According to MACE-MPA-0+D3(BJ) (machine-learned potential), C6N4 (No. 215) (remark: doubtful) has a volume of 6.5 Å³/atom.
According to WC, InAuSe2 (No. 166) has a computed band gap of 0.00 eV.